An inhibitor layer of hexamethyldisilazane (bound by SiMe3(NHSiMe3) + H* → SiC3H9* + SiC3H11N) on amorphous Al2O3 with 7.2 OH per 100 Å² of surface (1.11 nm² surface unit cell) was studied in rev-vdW-DF2//r²SCAN+rVV10 (remark: r2SCAN+rVV10 missed its lab check on layers' densities and losses; one patch of a glass that a learned potential made; the slab has a lower form; this layer may not form), where its reaction energy per added molecule (from 0 to 0.9 per nm²) equals -0.84 eV, its reaction energy per added molecule (from 0.9 to 1.8 per nm²) equals -0.84 eV, its reaction energy per added molecule (from 1.8 to 2.7 per nm²) equals -0.68 eV and its reaction energy per added molecule (from 2.7 to 3.6 per nm²) equals 0.00 eV.
an isolated pair of neutral Te and Pt atoms (lowest electronic state found, relative to the separate atoms) was studied in scalar-relativistic LDA (remark: not checked against measurements; lacks spin-orbit coupling, which matters here), where its interaction energy (1.2 Å apart) equals 130.8 eV, its interaction energy (1.3 Å apart) equals 82.24 eV, its interaction energy (1.4 Å apart) equals 50.40 eV, its interaction energy (1.5 Å apart) equals 29.85 eV, its interaction energy (1.6 Å apart) equals 16.56 eV and its interaction energy (1.8 Å apart) equals 2.463 eV.
Ni5P2 [P63cm] was studied in rev-vdW-DF2 (remark: has imaginary modes), where its highest phonon frequency, without LO-TO splitting equals 432 cm-1, its zero-point energy equals 0.040 eV/atom and its vibrational entropy at 298 K per mole of formula units equals 201.1 J/(mol K).
Within r²SCAN+rVV10//rev-vdW-DF2, the elementary step NH2NH* + * → NH2N* + H* on Ni(111) (remark: the same calculation in rev-vdW-DF2 missed its lab check) is found to have an activation barrier from the adsorbed reactant of 1.34 eV.
Within PBE0-D3(BJ)//ωB97X-D3(BJ), the gas-phase EI fragmentation pathway La(SiH3)Cl2 + e⁻ → La(SiH3)Cl + Cl⁺ + 2e⁻ (remark: not checked against measurements) is found to have a thermochemical threshold energy at 0 K of 18.21 eV.
Within PBEsol, cerium-doped o-HfO2 (Pbcn), dopant content 6.25% of cation sites (in-plane lattice fixed to the polar phase's (001) plane at -3% biaxial strain, most stable orientation of this phase, one Hf30Ce2O64 special quasirandom structure) (remark: not checked against measurements) is found to have an energy relative to the polar Pca21 film of -0.7 meV per formula unit.
The reaction Al(CH3)3(g) + NH2* → NH(Al(CH3)2)* + CH4(g) (exchange with a surface group; the two bonds swap partners) at a surface Ga atom on otherwise H-covered GaN(0001) (H on three top atoms in four, a neighbouring Ga bears H, 1.05 nm² cell) was studied in transition-state theory on HSE06-D3(BJ)//r²SCAN+rVV10 (remark: not checked against measurements; other bonds change too; the surface rearranged as it relaxed), where its log10 of the rate of crossing the barrier in s⁻¹ (from the gas at 1 Torr, per free site, 700 °C) equals 2.5, its log10 of the rate of crossing the barrier in s⁻¹ (from the gas at 1 Torr, per free site, 900 °C) equals 2.0 and its log10 of the rate of crossing the barrier in s⁻¹ (from the gas at 1 Torr, per free site, 1100 °C) equals 1.7.
Within RPBE, MoSi2 [I4/mmm] (C11b structure, in uniaxial strain normal to (110), lateral lattice held) (remark: not checked against measurements; in r2SCAN an instability sets in before the peak) is found to have an ideal strength in uniaxial strain (first peak of the true stress) of 36.6 GPa and an engineering tensile strain at the peak stress of 21 %.
Within B2GP-PLYP-D3(BJ)//ωB97X-D3(BJ), the unimolecular decomposition of ReO2(OH)(g) to ReO(OH)(g) and O(g) (remark: not checked against measurements) is found to have a bond dissociation energy at 0 K of 7.17 eV.
The reaction GeH4(g) → GeH3* + H* (dissociative adsorption) at neighbouring atoms of two dimers in one row (bare Ge and bare Ge) on bare germanium (001) wafer surface, 2×1 reconstructed (surface cell area 2.56 nm²) was studied in transition-state theory on rev-vdW-DF2//r²SCAN+rVV10 (remark: r2SCAN+rVV10 missed its lab check on barriers), where its log10 of the rate of crossing the barrier in s⁻¹ (from the gas at 1 Torr, per free site, 300 °C) equals 0.0, its log10 of the rate of crossing the barrier in s⁻¹ (from the gas at 1 Torr, per free site, 400 °C) equals 0.5, its log10 of the rate of crossing the barrier in s⁻¹ (from the gas at 1 Torr, per free site, 500 °C) equals 0.8, its log10 of the rate constant of crossing the barrier in s⁻¹ (from the adsorbed state, 300 °C) equals 7.3, its log10 of the rate constant of crossing the barrier in s⁻¹ (from the adsorbed state, 400 °C) equals 8.0 and its log10 of the rate constant of crossing the barrier in s⁻¹ (from the adsorbed state, 500 °C) equals 8.5.
Within r²SCAN+rVV10//rev-vdW-DF2, C2H5 on Al-terminated RuAl(100) (remark: the same calculation in rev-vdW-DF2 missed its lab check) is found to have a formation energy (against CH4(g) and H2(g)) of 0.96 eV.
Within ωB97M-V/C-PCM//B3LYP-D4, the HF-assisted hydrolysis of the Si–Br bond in SiH3-Br in aqueous solution (3 additional explicit water molecules, 1 M etchant, associative mechanism) (remark: this method missed its lab check) is found to have a Gibbs energy of the reactant complex relative to the separated reactants (25 °C) of 29.8 kJ/mol, a Gibbs energy of the intermediate relative to the separated reactants (adduct, 25 °C) of 13.5 kJ/mol, a Gibbs energy of the second transition state relative to the separated reactants (Si-Br breaks and 2 H transfers, 25 °C) of 19.0 kJ/mol and a Gibbs energy of the product complex relative to the separated reactants (25 °C) of -7.2 kJ/mol.
Within ωB97M-V//ωB97X-D3(BJ), the gas-phase reaction XeF2⁻ → XeF + F⁻ (remark: not checked against measurements) is found to have a dissociation energy at 0 K of 1.53 eV.
the reaction RuH2(PF3)4* → RuH(PF3)4* + H* on Ru/Si-terminated CsCl-type RuSi(110) was studied in rev-vdW-DF2 (remark: this method missed its lab check), where its activation barrier from the adsorbed reactant equals 0.25 eV and its energy of the transition state relative to the gas-phase reactant equals -0.59 eV.
Within HSE06-D3(BJ)//r²SCAN+rVV10, the reaction O-H* + HfCl4 → O-HfCl3* + HCl on Cu2O(100) with 5.6 bridging OH per nm² (a model of copper's native oxide) (1.43 nm² cell) (remark: r2SCAN+rVV10 missed its lab check on barriers) is found to have an activation barrier (from the adsorbed state) of 1.00 eV and a transition-state energy (relative to the separated reactants) of -0.92 eV.
A Ga atom (bonded to 4 O at 1.83 to 1.86 Å) in non-crystalline In–Ga–Zn oxide with [In]:[Ga]:[Zn] = 3:2:1 (undefected host, quenched structure no. 2) was studied in LAK on r²SCAN geometries (remark: such values missed their lab check; a learned potential made the glass; the sign means little, as η is near 1), where its quadrupole coupling C_Q of ⁷¹Ga equals -10.9 MHz.
Within optB88-vdW//rev-vdW-DF2, cyclo[C(CHC)CCCHCHCH] adsorbed on Mo(321) (remark: the same calculation in rev-vdW-DF2 missed its lab check) is found to have a formation energy (against CH4(g) and H2(g)) of 6.38 eV.
the aqueous equilibrium [As(OH)3] + H3PO4 ⇌ [As(H2PO4)(OH)2] + H2O (ligand, in any protonation state: phosphate) was studied in ωB97M-V/C-PCM//B3LYP-D4 with no outer waters (remark: not checked against measurements, and ωB97M-V/SMD's mean absolute error on binding constants is 8.1 log units), where its log10 of the equilibrium constant at 25 °C equals -1.3.
AlF(ads) → Al(ads) + F(ads) on Al3Ta(110) (Al termination) was studied in optB88-vdW//rev-vdW-DF2 (remark: the same calculation in rev-vdW-DF2 missed its lab check), where its activation barrier from the adsorbed reactant equals 0.03 eV and its energy of the transition state relative to the gas-phase reactant equals -1.16 eV.
Within rev-vdW-DF2, MoO(NH)(OH)Cl adsorbed on the Mo/N-terminated (001) surface of β-Mo2N is found to have a shortest bond from adsorbate Mo to surface Mo of 2.69 Å, a shortest bond from adsorbate Cl to surface Mo of 2.50 Å, a shortest bond from adsorbate N to surface Mo of 2.01 Å, a shortest bond from adsorbate O to surface Mo of 1.97 Å, a Mo-Cl bond length within the adsorbate of 2.54 Å and a Mo-N bond length within the adsorbate of 1.90 Å.
Within a collision-limit estimate on ωB97M-V//PBE0-D3(BJ), the gas-phase reaction In(OiPr) → In + OiPr (remark: not checked against measurements; spin-orbit coupling is treated only roughly) is found to have a log10 of an upper bound on the high-pressure rate constant in s⁻¹ (200 °C) of -21.0, a log10 of an upper bound on the high-pressure rate constant in s⁻¹ (300 °C) of -14.5 and a log10 of an upper bound on the high-pressure rate constant in s⁻¹ (400 °C) of -10.0.
an isolated system of two neutral barium atoms (lowest-energy state found, with respect to the isolated atoms) was studied in scalar-relativistic PBE0 (remark: not checked against measurements), where its interaction energy (0.35 Å apart) equals 10910.3 eV, its interaction energy (0.4 Å apart) equals 7526.5 eV, its interaction energy (0.45 Å apart) equals 5377.4 eV, its interaction energy (0.5 Å apart) equals 3838.7 eV, its interaction energy (0.6 Å apart) equals 2099.9 eV and its interaction energy (0.7 Å apart) equals 1281.7 eV.
The reaction Al* + 3 F* + 3 HBr(g) → AlBr3(g) + 3 HF(g) at the added Al atom (originally bonded to 5 F) on alpha-AlF3 (01-12) slab with one surplus AlF3 formula unit on the surface (surface unit cell of 1.92 nm²) was studied in rev-vdW-DF2//r²SCAN+rVV10 (remark: r2SCAN+rVV10 missed its lab check on which materials etch), where its overall reaction energy per atom removed equals 3.58 eV.
The reaction O-H* + HfCl4 → O-HfCl3* + HCl (first ligand exchange) on OH-covered a-Ta2O5 with 4.7 OH sites per nm² (1.27 nm² surface cell) was studied in r²SCAN+rVV10 (remark: one patch of a glass that a learned potential made), where its highest occupied level of the slab (before the step, relative to vacuum) equals -6.64 eV, its lowest unoccupied level of the slab (before the step, relative to vacuum) equals -2.91 eV and its change in the cell's outward dipole (at the transition state, from the surface before the step) equals -1.12 e Å.
Within LAK with a full core hole on r²SCAN geometries, an O atom (neighbours Ga at 1.76 Å (which has 4 O), Ga at 1.84 Å (4 O), Ga at 2.31 Å (5 O); 2.77 Å from the defect) at an O vacancy (charge +2; the missing O was bonded to 3 Ga; nearest metals Ga at 2.1 Å, Ga at 2.4 Å, Ga at 3.0 Å, Ga at 3.2 Å and Ga at 3.5 Å) in amorphous Ga2O3 (1 eV broadening, energy scale calibrated to ZnO's measured peak) (remark: not checked against measurements; a learned potential made the glass; the structure isn't a minimum in HSE06; includes a lasting rearrangement of the glass) is found to have a peak cross-section of the O K-edge absorption (1st of 3 peaks) of 1.04 Mb, a peak cross-section of the O K-edge absorption (2nd of 3 peaks) of 0.58 Mb and a peak cross-section of the O K-edge absorption (3rd of 3 peaks) of 0.61 Mb.
gaseous AlH(OH)2 (name: hydridodihydroxoaluminium) was studied in binary-encounter-Bethe (BEB) theory on Hartree-Fock orbitals with an ωB97M-V threshold (remark: not checked against measurements), where its total electron-impact ionization cross section at 100 eV equals 6.34 Å², its total electron-impact ionization cross section at 200 eV equals 5.24 Å², its total electron-impact ionization cross section at 500 eV equals 3.18 Å² and its total electron-impact ionization cross section at 1000 eV equals 1.95 Å².
Within r2SCAN, P42/nmc tetragonal HfO2 containing 12.5% titanium on the metal sites (in-plane lattice fixed to the polar phase's (001) plane at +2% biaxial strain, most stable orientation of this phase, one Hf28Ti4O64 special quasirandom structure) (remark: the same calculation in r2SCAN+rVV10 missed its lab check; the tetragonal cell is distorted, and is tetragonal only on average) is found to have a mean static permittivity (at fixed strain) of 29.3, a static permittivity normal to the film (at fixed strain, with its fourfold axis in the film's plane) of 32.3, a lowest principal static permittivity (at fixed strain) of 17.9, a middle principal static permittivity (at fixed strain) of 29.9 and a highest principal static permittivity (at fixed strain) of 40.1.
Within HSE06 on r²SCAN+rVV10 geometries, a 180° domain wall of (010) orientation in Hf0.821Ti0.179O2 in its polar orthorhombic Pca2_1 structure (tetragonal order parameter reversed, polar layers in phase, local symmetry Pbca, one randomly generated arrangement with 168 sites) (remark: not checked against measurements) is found to have a wall energy of 17 mJ/m² and a mean barrier for the wall to move one step, held flat (with oxygen crossing the cation plane) of 268 mJ/m².
The initial uptake of Mo(CO)6 after the inhibitor 2,2,6,6-tetramethyl-3,5-heptanedione (enol) (100 Pa; a full layer wherever it stays) on pristine Mo(110) compared with an amorphous Si3N4 surface carrying 4.3 NH2 and 4.3 NH groups per nm² (at 10 Pa precursor) was studied in transition-state theory on optB88-vdW//r²SCAN+rVV10 (no better than guessing on published processes) (remark: r2SCAN+rVV10 missed its lab check on sticking probabilities; first steps on ideal surfaces, not a film's selectivity; one patch of a glass that a learned potential made; the slab has a lower form; this approach missed its lab check on selectivity; uptake on Mo(110) is rough), where its log10 of the uptake rate on Mo(110) over that on Si3N4 (150 °C) equals 21.4, its log10 of the uptake rate on Mo(110) over that on Si3N4 (250 °C) equals 17.1 and its log10 of the uptake rate on Mo(110) over that on Si3N4 (350 °C) equals 14.1.
dissociative electron ionisation of an isolated TeOCl2 molecule into TeOCl⁺, atomic chlorine and 2 outgoing electrons was studied in r²SCAN-D4//ωB97X-D3(BJ) (remark: not checked against measurements), where its thermochemical threshold energy at 0 K equals 11.84 eV.
Within HSE06, interstitial P in trigonal Te [P3121] (remark: a lower state may be missing; this method missed its lab check) is found to have a highest stable charge of 1 e and a lowest stable charge of -1 e.
A Mg atom occupying a Hf lattice site paired with a N atom occupying an O lattice site (Mg(Hf)–N(O)) in baddeleyite-type HfO2 (charge +2, spin 1/2, on the O site with 3 Hf at a mean 2.08 Å, about C1 symmetry, nucleus: Mg with 4 O at 1.93 to 2.02 Å and 1 N at 2.03 Å, part of the defect, 2.03 Å from the atom with the most spin) was studied in HSE06, where its quadrupole coupling eQVzz/h of ²⁵Mg equals 13.8 MHz, its field-gradient asymmetry η equals 0.51, its net spin on the atom (in its Voronoi cell) equals 0.024 electrons, its net s spin on the atom (in its PAW sphere) equals 0.005 electrons, its net p spin on the atom (in its PAW sphere) equals 0.006 electrons and its net d spin on the atom (in its PAW sphere) equals 0.003 electrons.